First-principles data

compound	space group	case	theory	average volume per atom [Å3/atom]
In3PAs2	Pm	Pm order with 44% unlike pairs	GFN1-xTB (tight binding)	27.5